Relaxed structures from a DFT study of a Si vacancy near the interface of SiO2 on 4H-SiC(1-100)

They can include metastable forms and reference structures, such as a clean host or a free molecule. Learned potentials proposed many of the starting structures, and made any amorphous part.

A periodic cell (C80H4O69Si111, charge -1, net moment 3 μB), relaxed in r2SCAN:
264
Lattice="12.3112 0 0 0 10.0772 0 -0.1149 0.7693 25.09" pbc="T T T"
Si 7.627 5.168 0.185
Si 4.532 5.281 0.173
C 7.764 7.074 0.199
C 1.492 7.186 0.233
C 4.609 7.195 0.15
H 3.038 10.034 0.171
Si 10.75 5.146 0.347
Si 1.481 5.295 0.312
C 10.745 7.038 0.368
C 6.078 4.58 1.049
Si 6.098 2.695 1.138
Si 3.03 2.785 1.124
C 9.155 4.544 1.124
Si 3.058 7.766 1.13
Si 6.166 7.776 1.054
Si 9.186 2.7 1.226
Si 12.296 2.653 1.158
C 12.3 4.539 1.169
C 3.037 4.68 1.18
Si 9.216 7.762 1.196
Si 12.282 7.763 1.183
C 3.045 9.634 1.195
C 12.235 9.642 1.19
C 6.17 9.659 1.157
C 9.194 9.657 1.176
Si 1.5 0.198 2.042
Si 4.594 0.207 2.024
C 1.529 2.091 2.027
C 4.554 2.106 2.003
Si 7.666 0.194 2.091
Si 10.724 0.19 2.098
C 7.635 2.09 2.066
C 10.743 2.085 2.071
C 6.149 7.121 2.849
Si 6.111 5.221 2.877
Si 9.179 5.216 2.915
Si 12.278 5.205 2.946
Si 3.045 5.254 2.948
C 3.054 7.143 2.914
C 9.207 7.113 2.943
C 12.284 7.106 2.939
Si 1.512 2.711 3.816
Si 4.572 2.715 3.802
Si 7.65 2.711 3.832
Si 10.739 2.708 3.838
C 1.505 4.6 3.828
C 4.586 4.605 3.803
C 7.645 4.599 3.797
C 10.722 4.596 3.814
Si 7.664 7.74 3.813
Si 10.745 7.736 3.838
Si 1.511 7.752 3.824
Si 4.603 7.756 3.786
C 1.499 9.64 3.817
C 4.596 9.645 3.801
C 7.668 9.629 3.844
C 10.733 9.626 3.852
Si 3.047 0.189 4.701
Si 6.124 0.192 4.713
Si 9.2 0.187 4.74
Si 12.279 0.189 4.724
C 3.043 2.085 4.696
C 6.112 2.086 4.692
C 9.197 2.085 4.721
C 12.28 2.086 4.706
Si 1.495 5.23 5.606
Si 4.585 5.229 5.592
Si 7.654 5.23 5.59
Si 10.726 5.229 5.602
C 1.504 7.125 5.599
C 4.596 7.128 5.568
C 7.666 7.122 5.584
C 10.739 7.12 5.607
Si 3.042 2.714 6.476
Si 6.117 2.714 6.471
Si 9.199 2.711 6.505
Si 12.272 2.712 6.486
C 3.031 4.603 6.47
C 6.125 4.6 6.464
C 9.193 4.601 6.492
C 12.258 4.6 6.486
Si 3.053 7.745 6.482
Si 6.132 7.747 6.478
Si 9.2 7.747 6.497
Si 12.275 7.746 6.502
C 3.042 9.633 6.472
C 6.131 9.634 6.478
C 9.206 9.637 6.507
C 12.276 9.635 6.494
C 4.586 2.071 7.324
C 1.492 2.083 7.354
C 7.654 2.089 7.369
C 10.745 2.092 7.396
Si 1.504 10.266 7.376
Si 4.586 10.264 7.354
Si 7.663 10.27 7.385
Si 10.746 10.27 7.4
C 6.145 7.122 8.24
Si 3.035 5.231 8.279
Si 6.105 5.232 8.265
Si 9.188 5.233 8.287
Si 12.25 5.228 8.276
C 3.052 7.125 8.258
C 9.202 7.127 8.272
C 12.266 7.122 8.281
C 4.57 4.545 8.988
Si 1.486 2.704 9.13
Si 4.585 2.715 9.097
C 1.468 4.591 9.13
C 7.641 4.606 9.146
Si 4.619 7.726 9.142
C 4.595 9.629 9.113
Si 7.648 2.719 9.152
Si 10.747 2.717 9.192
C 10.72 4.608 9.207
Si 1.511 7.745 9.151
Si 7.664 7.752 9.164
Si 10.727 7.75 9.186
C 1.496 9.631 9.15
C 7.671 9.639 9.155
C 10.752 9.64 9.176
C 3.044 2.041 9.911
C 6.103 2.091 10.005
C 9.193 2.076 10.023
Si 3.059 10.228 10.009
Si 6.118 10.274 10.018
C -0.018 2.101 10.108
Si -0.024 10.274 10.084
Si 9.212 10.272 10.053
Si 1.481 5.233 10.901
Si 7.628 5.253 10.912
C 1.512 7.125 10.921
C 7.685 7.143 10.95
C 4.668 7.271 10.915
Si 10.726 5.254 11.019
C 10.715 7.147 10.991
Si 3.046 2.72 11.6
Si 6.057 2.712 11.777
Si 9.218 2.677 11.794
C 2.907 4.534 11.769
C 9.16 4.555 11.8
Si 3.115 7.677 11.761
Si -0.024 7.76 11.805
Si 6.168 7.779 11.845
C 3.067 9.569 11.792
C 6.144 9.673 11.784
C 9.229 9.682 11.844
Si -0.006 2.759 11.932
C -0.054 4.652 11.93
Si 9.182 7.809 11.877
C -0.018 9.623 11.878
C 6.435 4.48 12.068
C 4.507 2.085 12.604
C 1.613 2.041 12.655
C 7.635 2.091 12.674
C 10.743 2.08 12.715
Si 1.57 10.221 12.683
Si 4.585 10.272 12.655
Si 7.657 10.31 12.686
Si 10.769 10.289 12.786
O 8.902 4.859 13.235
O 3.291 6.937 13.225
O 12.249 7.107 13.312
Si 3.029 5.336 13.4
O 6.386 7.468 13.482
O 8.978 7.533 13.51
Si 0.117 5.507 13.613
H 10.663 2.474 13.738
Si 7.372 4.358 13.66
O 2.114 2.504 13.964
O 7.478 2.737 13.992
Si 3.754 2.786 14.118
H 4.61 9.811 14.061
O 1.601 5.263 14.19
O 1.713 9.699 14.215
O 7.626 9.69 14.203
O 4.031 4.407 14.311
Si 7.662 8.061 14.342
O 10.835 9.823 14.365
O 11.424 5.097 14.816
O 6.848 5.066 14.991
O 4.19 2.084 15.488
O 2.796 7.726 15.741
Si 1.764 8.982 15.651
O 7.673 7.785 15.945
Si 11.203 9.407 15.886
O 0.242 8.504 15.97
Si 11.325 4.681 16.365
Si 6.138 5.153 16.434
O 5.09 6.396 16.412
O 11.024 3.09 16.458
O 9.97 8.682 16.605
O 2.285 10.086 16.738
O 11.537 0.609 16.804
Si 4.005 7.511 16.808
Si 4.191 2.839 16.913
O 5.489 3.773 16.974
O 10.068 5.426 17.048
O 2.954 3.871 17.094
O 4.635 9.015 17.081
O 0.421 4.934 17.177
Si 8.527 8.345 17.242
Si 11.709 2.03 17.468
O 7.339 5.313 17.468
O 0.946 2.425 17.72
Si 3.594 10.14 17.701
Si 1.532 3.934 17.837
O 4.166 1.567 17.93
O 7.785 9.631 17.963
Si 8.802 5.543 18.052
O 3.29 7.078 18.207
O 8.738 7.16 18.368
O 11.044 2.139 18.935
O 8.961 4.368 19.186
O 3.193 9.577 19.174
O 1.822 4.336 19.377
Si 3.35 8 19.54
Si 8.031 10.204 19.494
O 9.607 9.8 19.615
O 7.906 1.789 19.779
O 4.83 7.774 20.144
Si 8.586 3.244 20.327
O 11.707 8.151 20.332
Si 11.297 2.15 20.534
O 2.099 7.588 20.455
O 7.028 9.317 20.473
Si 10.688 9.37 20.733
Si 1.215 4.338 20.871
O 0.213 3.077 21.018
O 11.562 10.707 21.041
O 9.92 2.765 21.12
O 0.394 5.733 21.063
Si 0.624 7.34 21.06
Si 6.12 8.068 21.065
O 6.944 6.675 21.235
O 7.797 4.174 21.44
O 2.446 4.145 21.942
O 9.689 8.972 21.932
Si 7.81 5.646 22.16
O 9.25 6.426 22.344
O 5.496 8.341 22.527
O 0.627 7.906 22.561
Si 9.384 7.893 23.063
O 2.939 8.968 23.109
Si 2.746 4.511 23.491
Si 1.407 8.795 23.643
Si 4.477 8.929 23.612
O 4.097 5.422 23.749
O 7.315 5.471 23.707
O 0.768 10.308 23.682
O 4.968 10.496 23.733
O 7.646 0.902 23.856
O 10.493 0.872 23.885
O 1.459 5.425 23.899
O 8.005 8.243 23.894
H 10.692 5.5 24.027
O 10.66 8.129 24.04
Si 11.982 1.04 24.565
Si 6.171 1.12 24.556
Si 9.07 1.208 24.601
O 2.86 3.263 24.563
O 5.96 2.73 24.744
O -0.096 2.659 24.764
O 9.08 2.831 24.811

A periodic cell (C80H4O69Si111, net moment 4 μB), relaxed in r2SCAN:
264
Lattice="12.3112 0 0 0 10.0772 0 -0.1149 0.7693 25.09" pbc="T T T"
C 4.609 7.196 0.148
Si 7.626 5.17 0.182
Si 4.533 5.282 0.169
C 7.764 7.075 0.197
C 1.492 7.186 0.231
H 3.038 10.035 0.169
Si 10.751 5.147 0.343
Si 1.482 5.296 0.307
C 10.745 7.039 0.366
C 6.078 4.581 1.049
Si 6.166 7.777 1.047
Si 6.099 2.697 1.134
Si 3.03 2.787 1.12
C 9.156 4.546 1.123
Si 3.058 7.767 1.122
Si 9.187 2.702 1.222
Si 12.296 2.655 1.154
C 12.301 4.54 1.168
C 3.038 4.681 1.179
Si 9.216 7.764 1.191
Si 12.283 7.765 1.177
C 3.045 9.636 1.193
C 12.235 9.643 1.188
C 6.17 9.66 1.155
C 9.194 9.659 1.174
Si 1.5 0.2 2.035
Si 4.595 0.209 2.017
C 1.529 2.092 2.026
C 4.554 2.107 2.002
Si 7.667 0.195 2.085
Si 10.724 0.191 2.092
C 7.636 2.091 2.065
C 10.744 2.086 2.071
C 6.15 7.123 2.848
Si 6.112 5.223 2.87
Si 9.181 5.218 2.909
Si 12.279 5.206 2.941
Si 3.046 5.256 2.941
C 3.054 7.144 2.912
C 9.208 7.114 2.941
C 12.284 7.107 2.937
Si 1.512 2.712 3.811
Si 4.572 2.715 3.796
Si 7.652 2.712 3.826
Si 10.739 2.709 3.834
C 1.506 4.601 3.828
C 4.586 4.606 3.801
C 7.647 4.6 3.795
C 10.723 4.597 3.814
Si 7.665 7.742 3.806
Si 10.745 7.738 3.832
Si 1.511 7.754 3.816
Si 4.604 7.758 3.777
C 1.499 9.641 3.815
C 4.596 9.646 3.8
C 7.669 9.63 3.842
C 10.734 9.627 3.851
Si 3.046 0.19 4.692
Si 6.125 0.193 4.705
Si 9.201 0.188 4.734
Si 12.278 0.191 4.718
C 3.043 2.086 4.695
C 6.113 2.087 4.691
C 9.197 2.087 4.721
C 12.28 2.088 4.707
Si 1.491 5.233 5.597
Si 4.586 5.233 5.579
Si 7.66 5.233 5.579
Si 10.726 5.231 5.596
C 1.504 7.127 5.599
C 4.596 7.13 5.567
C 7.667 7.124 5.583
C 10.739 7.123 5.607
Si 3.039 2.711 6.468
Si 6.122 2.712 6.461
Si 9.2 2.713 6.5
Si 12.271 2.713 6.481
C 3.033 4.602 6.465
C 6.127 4.599 6.455
C 9.194 4.603 6.493
C 12.258 4.602 6.487
Si 3.052 7.748 6.472
Si 6.134 7.749 6.467
Si 12.274 7.75 6.497
Si 9.201 7.75 6.492
C 3.042 9.635 6.472
C 6.132 9.636 6.477
C 9.206 9.639 6.507
C 12.276 9.637 6.494
C 4.586 2.071 7.319
Si 4.587 10.263 7.343
C 1.493 2.086 7.357
C 7.654 2.091 7.371
C 10.746 2.094 7.398
Si 1.503 10.268 7.371
Si 7.665 10.272 7.38
Si 10.746 10.272 7.397
Si 6.13 5.238 8.239
C 6.146 7.124 8.24
Si 3.015 5.239 8.255
Si 9.192 5.236 8.281
Si 12.245 5.232 8.269
C 3.051 7.128 8.259
C 9.202 7.13 8.273
C 12.265 7.125 8.282
C 4.574 4.521 8.921
Si 1.481 2.704 9.128
Si 4.588 2.684 9.088
Si 7.651 2.72 9.149
C 1.467 4.595 9.134
C 7.642 4.609 9.15
Si 4.62 7.743 9.119
Si 1.506 7.751 9.147
C 4.596 9.638 9.113
Si 10.747 2.718 9.189
C 10.72 4.61 9.209
Si 7.667 7.756 9.161
Si 10.726 7.754 9.184
C 1.495 9.634 9.152
C 7.671 9.642 9.156
C 10.752 9.643 9.177
C 3.043 2.042 9.915
C 6.103 2.095 10.011
C 9.192 2.079 10.025
Si 3.055 10.226 10.008
Si 6.123 10.277 10.017
C -0.018 2.104 10.114
Si -0.026 10.276 10.086
Si 9.213 10.274 10.054
Si 1.441 5.241 10.897
Si 7.635 5.262 10.913
C 1.51 7.127 10.924
C 4.669 7.338 10.917
Si 10.72 5.258 11.016
C 7.684 7.147 10.952
C 10.712 7.15 10.993
Si 3.038 2.682 11.612
Si 6.053 2.702 11.787
Si 9.22 2.675 11.794
C 2.82 4.497 11.824
C 9.159 4.553 11.809
Si 3.097 7.692 11.772
Si -0.032 7.764 11.812
C 3.065 9.576 11.797
C 6.144 9.684 11.786
C 9.229 9.685 11.847
Si -0.016 2.756 11.939
C 12.245 4.652 11.943
Si 6.188 7.802 11.86
Si 9.184 7.813 11.885
C -0.021 9.626 11.881
C 6.45 4.472 12.08
C 4.502 2.084 12.616
C 1.603 2.042 12.673
C 7.637 2.094 12.681
C 10.738 2.08 12.723
Si 1.561 10.216 12.696
Si 4.586 10.27 12.667
Si 7.663 10.309 12.692
Si 10.767 10.288 12.798
O 8.912 4.859 13.239
O 3.308 6.907 13.207
O 12.244 7.11 13.316
Si 2.995 5.331 13.452
O 6.387 7.474 13.486
O 8.976 7.532 13.513
Si 0.09 5.514 13.634
H 10.657 2.473 13.746
Si 7.391 4.352 13.681
O 2.108 2.504 13.975
O 7.489 2.729 13.998
Si 3.751 2.776 14.139
H 4.613 9.807 14.07
O 1.573 5.27 14.224
O 1.719 9.693 14.22
O 7.626 9.693 14.205
O 4.025 4.401 14.313
Si 7.666 8.063 14.357
O 10.835 9.817 14.368
O 11.397 5.098 14.824
O 6.841 5.064 14.992
O 4.196 2.077 15.5
O 2.803 7.724 15.732
Si 1.766 8.979 15.665
Si 11.202 9.402 15.896
O 7.671 7.784 15.953
O 0.243 8.499 15.968
Si 11.317 4.676 16.38
Si 6.137 5.153 16.445
O 5.087 6.393 16.406
O 11.02 3.085 16.459
O 9.967 8.673 16.604
O 2.287 10.082 16.744
O 11.538 0.607 16.803
Si 4.006 7.51 16.813
Si 4.192 2.835 16.93
O 5.489 3.77 16.975
O 2.952 3.865 17.091
O 10.065 5.425 17.062
O 4.635 9.015 17.081
O 0.422 4.931 17.169
Si 8.527 8.345 17.256
Si 11.706 2.027 17.474
O 7.342 5.315 17.47
O 0.944 2.422 17.714
Si 3.595 10.135 17.715
Si 1.529 3.931 17.84
O 4.166 1.562 17.941
O 7.783 9.632 17.963
Si 8.801 5.541 18.07
O 3.285 7.077 18.205
O 8.735 7.159 18.379
O 11.043 2.136 18.938
O 8.955 4.364 19.194
O 3.193 9.569 19.181
O 1.819 4.334 19.376
Si 3.348 7.99 19.547
Si 8.03 10.202 19.499
O 9.607 9.795 19.612
O 7.904 1.785 19.785
O 4.83 7.762 20.142
Si 8.584 3.237 20.338
O 11.703 8.144 20.331
Si 11.297 2.145 20.539
O 2.096 7.577 20.456
O 7.026 9.311 20.471
Si 10.687 9.364 20.732
Si 1.213 4.333 20.873
O 0.215 3.069 21.018
O 11.562 10.7 21.041
O 9.92 2.759 21.126
O 0.389 5.726 21.065
Si 0.619 7.332 21.06
Si 6.121 8.061 21.064
O 6.946 6.669 21.234
O 7.795 4.168 21.449
O 2.447 4.142 21.94
O 9.685 8.97 21.93
Si 7.809 5.641 22.162
O 9.248 6.422 22.35
O 5.496 8.337 22.525
O 0.624 7.902 22.561
Si 9.382 7.892 23.061
O 2.938 8.966 23.106
Si 2.748 4.508 23.486
Si 1.407 8.794 23.636
Si 4.476 8.929 23.606
O 4.098 5.42 23.749
O 7.311 5.47 23.71
O 0.77 10.308 23.681
O 4.966 10.495 23.731
O 7.646 0.903 23.853
O 10.494 0.873 23.883
O 1.46 5.422 23.898
O 8.005 8.246 23.895
H 10.694 5.497 24.024
O 10.659 8.131 24.039
Si 6.171 1.121 24.549
Si 11.983 1.041 24.559
Si 9.07 1.21 24.594
O 2.861 3.262 24.563
O 5.959 2.731 24.743
O -0.095 2.66 24.763
O 9.081 2.832 24.809

A periodic cell (C80H4O69Si111, charge +2), relaxed in r2SCAN:
264
Lattice="12.3112 0 0 0 10.0772 0 -0.1149 0.7693 25.09" pbc="T T T"
Si 7.631 5.157 0.172
Si 4.536 5.266 0.161
C 7.768 7.061 0.202
C 1.496 7.169 0.238
C 4.612 7.178 0.152
H 3.04 10.013 0.171
Si 10.756 5.132 0.339
Si 1.485 5.279 0.302
C 10.748 7.023 0.373
C 6.084 4.563 1.046
Si 6.17 7.76 1.041
Si 6.104 2.68 1.126
Si 3.033 2.769 1.107
C 9.16 4.529 1.126
Si 3.062 7.748 1.117
Si 12.3 2.639 1.151
Si 9.193 2.685 1.218
C -0.005 4.524 1.172
C 3.041 4.661 1.177
Si 9.22 7.747 1.194
Si 12.289 7.748 1.177
C 3.049 9.615 1.196
C 6.174 9.643 1.156
C 9.199 9.641 1.177
C 12.24 9.626 1.192
Si 1.503 0.18 2.031
Si 4.601 0.189 2.007
C 1.534 2.073 2.026
C 4.558 2.086 1.996
Si 7.672 0.176 2.079
Si 10.73 0.174 2.088
C 7.641 2.072 2.064
C 10.749 2.069 2.074
Si 3.049 5.235 2.929
Si 6.119 5.202 2.855
Si 9.19 5.199 2.905
Si 12.285 5.188 2.938
C 3.059 7.122 2.917
C 6.156 7.101 2.852
C 12.292 7.088 2.947
C 9.214 7.095 2.954
Si 1.515 2.688 3.8
Si 4.576 2.688 3.777
Si 7.661 2.689 3.815
Si 10.747 2.69 3.829
C 1.516 4.579 3.837
C 4.591 4.579 3.789
C 7.65 4.578 3.798
C 10.733 4.578 3.824
Si 1.52 7.732 3.814
Si 4.61 7.736 3.764
Si 7.669 7.722 3.802
Si 10.754 7.72 3.832
C 1.505 9.618 3.823
C 4.601 9.621 3.802
C 7.675 9.608 3.847
C 10.742 9.609 3.856
Si 3.054 0.159 4.684
Si 6.129 0.164 4.694
Si 9.209 0.17 4.727
Si 12.285 0.171 4.716
C 3.048 2.054 4.687
C 6.118 2.057 4.68
C 9.204 2.068 4.721
C 12.288 2.069 4.714
Si 4.591 5.208 5.542
Si 1.496 5.212 5.595
Si 7.674 5.214 5.565
Si 10.741 5.215 5.596
C 1.519 7.102 5.617
C 4.603 7.1 5.568
C 7.669 7.101 5.599
C 10.751 7.105 5.62
Si 3.035 2.666 6.439
Si 6.136 2.667 6.431
C 6.112 4.559 6.439
Si 9.213 2.693 6.486
Si 12.278 2.693 6.48
C 3.062 4.559 6.462
C 9.201 4.585 6.494
C 12.278 4.585 6.513
Si -0.026 7.734 6.502
Si 3.071 7.716 6.469
Si 6.13 7.724 6.461
Si 9.212 7.737 6.489
C -0.026 9.62 6.503
C 3.05 9.602 6.487
C 6.136 9.607 6.488
C 9.216 9.623 6.509
C 4.589 2.037 7.296
C 1.504 2.067 7.363
C 7.662 2.071 7.358
C 10.752 2.083 7.404
Si 1.509 10.248 7.373
Si 4.593 10.199 7.357
Si 7.676 10.253 7.368
Si 10.755 10.26 7.396
Si 3.026 5.185 8.201
Si 6.159 5.206 8.156
Si 9.205 5.234 8.261
Si 12.269 5.229 8.286
C -0.027 7.117 8.304
C 3.083 7.062 8.291
C 6.134 7.074 8.267
C 9.21 7.123 8.281
Si 4.586 2.641 9.011
Si 1.49 2.683 9.128
Si 7.664 2.701 9.119
C 7.61 4.589 9.115
Si 10.753 2.713 9.187
C 1.542 4.574 9.172
C 10.727 4.609 9.224
Si 4.624 7.634 9.193
Si 1.52 7.74 9.167
Si 7.684 7.755 9.165
Si 10.736 7.756 9.197
C 1.518 9.63 9.164
C 4.601 9.551 9.159
C 7.673 9.642 9.152
C 10.76 9.643 9.184
C 3.076 2.076 9.915
C 6.082 2.111 9.956
C 9.19 2.095 10.032
Si 3.075 10.213 10.023
Si 6.121 10.254 10.007
C -0.006 2.102 10.111
Si -0.018 10.274 10.094
Si 9.221 10.285 10.055
Si 7.583 5.296 10.843
Si 1.576 5.284 10.925
C 1.535 7.153 10.947
C 7.694 7.166 10.949
Si 10.723 5.282 11.024
C 10.722 7.173 11.012
C 4.691 6.89 11.076
C 4.687 5.384 11.457
Si 3.121 2.753 11.613
Si 6.003 2.729 11.712
C 3.316 4.715 11.694
Si 9.2 2.718 11.802
C 9.064 4.595 11.769
C 6 4.674 11.807
Si 3.105 7.697 11.817
Si -0.021 7.788 11.835
C 3.102 9.568 11.801
C 6.13 9.673 11.772
C 9.222 9.73 11.847
Si 0.003 2.78 11.92
C 0.006 4.67 11.912
Si 6.206 7.793 11.878
Si 9.194 7.851 11.9
C -0.005 9.654 11.898
C 1.659 2.114 12.626
C 4.525 2.091 12.624
C 7.563 2.179 12.601
C 10.74 2.13 12.717
Si 1.59 10.252 12.697
Si 4.603 10.278 12.684
Si 7.643 10.36 12.675
Si 10.767 10.327 12.809
O 8.607 5.011 13.123
O 3.253 6.997 13.305
O -0.036 7.112 13.325
Si 3.055 5.399 13.513
O 6.419 7.51 13.495
O 8.996 7.601 13.527
Si 7.101 4.503 13.569
Si 0.101 5.511 13.615
H 10.685 2.519 13.745
O 2.138 2.554 13.946
O 7.237 2.886 13.856
O 1.599 5.212 14.14
H 4.637 9.82 14.085
Si 3.776 2.781 14.167
O 1.754 9.778 14.23
O 7.613 9.763 14.191
O 4.039 4.415 14.338
Si 7.687 8.133 14.375
O 10.816 9.856 14.368
O 11.401 5.08 14.783
O 6.595 5.166 14.894
O 4.224 2.094 15.522
Si 1.769 9.044 15.684
O 2.801 7.785 15.755
O 0.244 8.547 15.933
Si 11.193 9.435 15.903
O 7.663 7.845 15.953
Si 11.334 4.699 16.369
Si 6.094 5.203 16.445
O 11.013 3.116 16.457
O 5.066 6.452 16.486
O 9.963 8.693 16.604
O 11.534 0.643 16.789
O 2.276 10.141 16.771
Si 3.98 7.573 16.87
Si 4.194 2.866 16.959
O 5.482 3.816 16.997
O 2.947 3.889 17.062
O 0.456 4.962 17.11
O 10.121 5.486 17.063
O 4.615 9.071 17.128
O 7.436 5.303 17.273
Si 8.523 8.376 17.274
Si 11.698 2.057 17.478
O 0.936 2.458 17.707
Si 1.532 3.96 17.829
Si 3.571 10.183 17.768
O 4.153 1.609 17.977
Si 8.818 5.554 18.029
O 7.779 9.66 17.968
O 3.23 7.136 18.237
O 8.697 7.162 18.364
O 11.031 2.146 18.934
O 8.918 4.376 19.151
O 3.16 9.616 19.226
O 1.818 4.367 19.36
Si 8.025 10.222 19.511
Si 3.323 8.035 19.59
O 9.597 9.797 19.618
O 7.902 1.802 19.783
O 4.817 7.798 20.148
Si 8.577 3.258 20.32
O 11.693 8.159 20.347
Si 11.291 2.164 20.537
O 2.085 7.608 20.504
O 7.018 9.331 20.476
Si 10.677 9.38 20.744
Si 1.213 4.345 20.861
O 11.543 0.645 21.05
O 0.223 3.077 20.997
O 9.92 2.802 21.109
O 0.383 5.732 21.06
Si 0.601 7.339 21.077
Si 6.119 8.077 21.064
O 6.945 6.685 21.224
O 7.789 4.188 21.428
O 2.449 4.145 21.926
O 9.678 8.987 21.947
Si 7.805 5.653 22.149
O 9.246 6.428 22.353
O 5.505 8.332 22.535
O 0.598 7.884 22.588
Si 9.38 7.895 23.064
O 2.936 8.941 23.111
Si 2.749 4.494 23.473
Si 1.405 8.778 23.639
Si 4.475 8.916 23.605
O 4.099 5.405 23.748
O 7.31 5.467 23.703
O 0.781 10.297 23.689
O 4.956 10.484 23.743
O 7.648 0.887 23.854
O 10.499 0.858 23.887
O 1.461 5.404 23.899
O 8.005 8.244 23.909
H 10.699 5.478 24.022
O 10.654 8.126 24.052
Si 6.172 1.105 24.542
Si 11.988 1.026 24.555
Si 9.073 1.193 24.589
O 2.863 3.247 24.556
O 5.964 2.715 24.742
O -0.091 2.645 24.766
O 9.085 2.815 24.811
